Simulation summary

When a (100)-oriented surface of SrRh₂SiAs [I4mm] (8.2 Å thick) is calculated with MS-B86bl (remark: doubtful: it includes the strain energy of another functional's geometry), the surface energy is 1.1 J/m2.